Computed values

crystal, space group, system, method, remark, bulk modulus K [GPa]
intermetallic Ru2Co3Pd2, C2/m, -, MACE-MPA-0 (machine-learned potential), -, 196
nickel silver antimonide Ni2AgSb, P4/mmm, -, DFT-r2SCAN, -, 142
intermetallic Sc3Cu2Zn, P4/mmm, -, SG4, -, 91
TiCoPtZn, F-43m, -, DFT-r2SCAN, not the ground state, 180
PtPd5, P-62m, -, EAM (force field), -, 192
barium magnesium copper arsenide Ba3Mg2Cu2As4, P-3m1, using the Ba3Mg2Cu2Sb4 cell parameters, DFT-PBEsol, -, 24
lead zinc telluride Pb3Zn2Te5, R-3m, -, PET-OMat-S (machine-learned potential), -, 41
ordered LaSi0.25Ge0.75, Cm, -, DFT-PBEsol, -, 69
cesium tungsten oxide Cs2WO3, P-62c, -, DFT-PBEsol, -, 21
TaCoSi, R-3m, -, SevenNet-l3i5 (machine-learned potential), -, 170
magnesium gallium vanadium oxide Mg2GaVO6, R3, -, SevenNet-l3i5 (machine-learned potential), -, 149
intermetallic Co6Cu2FeNi, Amm2, -, PET-OMat-S (machine-learned potential), -, 135